## cassiterite (tin(IV) oxide), point defect Sc<sub>Sn</sub>, charge +1, spin 1, about C2v symmetry, nucleus: Sn with 6 O at 2.01 to 2.18 Å, 2.18 Å from the atom with the most spin, mean of 2 alike
DD-PBE0 on HSE06 geometries results
remark: the isotropic part lacks core polarization
isotropic ¹¹⁹Sn hyperfine coupling constant A<sub>iso</sub>: 54.5 MHz
anisotropic ¹¹⁹Sn hyperfine coupling constant b (A∥ = a + 2b): 2.78 MHz